HISS gives interstitial H in amorphous In-Al-Zn-O with an In:Al:Zn atomic ratio of 3:1:2 (Δμ = 0 relative to ½H2, EF = CBM, sample 3 with 154 atoms) (remark: a learned potential made the glass; the activation energy is too high, to judge by measurements on In-Ga-Zn oxides) a ΔEf(min) + ΔEm(long-range) for charge state +1 of 0.68 eV. DD-PBE0 gives interstitial H in amorphous In-Ga-Zn-O with an In:Ga:Zn atomic ratio of 3:1:1 (Δμ = 0 relative to ½H2, EF = CBM, sample 3 with 168 atoms) (remark: a learned potential made the glass; the activation energy is too high, to judge by measurements; corrected for the glass's own relaxation) a ΔEf(min) + ΔEm(long-range) for charge state +1 of 0.33 eV. r2SCAN predicts that interstitial H in amorphous In-Ga-Zn oxide (In:Ga:Zn = 4:2:3) (mean over samples, Fermi level at the conduction band minimum, against ½H2) (remark: a learned potential made the glass; the activation energy is too high, to judge by measurements) has a ΔEf(min) + ΔEm(long-range) for charge state +1 of -0.04 eV. HSE06 predicts that interstitial H in amorphous In-W-Zn oxide (In:W:Zn = 3:1:2) (mean over samples, Fermi level at the conduction band minimum, against ½H2) (remark: a learned potential made the glass; the activation energy is too high, to judge by measurements on In-Ga-Zn oxides) has a ΔEf(min) + ΔEm(long-range) for charge state +1 of 0.61 eV. HISS gives interstitial H in amorphous In-Sn-Zn-O with an In:Sn:Zn atomic ratio of 3:1:2 (Δμ = 0 relative to ½H2, EF = CBM, sample 2 with 145 atoms) (remark: a learned potential made the glass; the activation energy is too high, to judge by measurements on In-Ga-Zn oxides) a ΔEf(min) + ΔEm(long-range) for charge state +1 of 0.10 eV. HISS predicts that H interstitial in an amorphous In-Hf mixed oxide (In:Hf = 5:1 by moles of metal) (mean across samples, EF at CBM, reservoir ½H2) (remark: a learned potential made the glass; the activation energy is too high, to judge by measurements on In-Ga-Zn oxides) has a ΔEf(min) + ΔEm(long-range) for charge state +1 of 0.64 eV. HSE06 predicts that interstitial H in amorphous In-W oxide (In:W = 5:1) (165-atom sample no. 6, Fermi level at the conduction band minimum, against ½H2) (remark: a learned potential made the glass; the activation energy is too high, to judge by measurements on In-Ga-Zn oxides) has a ΔEf(min) + ΔEm(long-range) for charge state +1 of 0.56 eV. DD-PBE0 predicts that interstitial H in amorphous In-Ga-Zn-O with an In:Ga:Zn atomic ratio of 1:1:2 (Δμ = 0 relative to ½H2, EF = CBM, sample 3 with 162 atoms) (remark: a learned potential made the glass; the activation energy is too high, to judge by measurements) has a ΔEf(min) + ΔEm(long-range) for charge state +1 of 0.51 eV.